With r2SCAN+D3(BJ)+SOC, we obtain for the Y_Mg defect (12-fold site) in magnesium heptaboride (space group Imma) (on 1 of 4 sublattice sites) a substitution energy of 1.24 eV.
Calculations on Rh substituting for Ag in Ti2Ag (space group I4/mmm) (1 in 9) with HSE06 yield a substitution energy of -1.48 eV.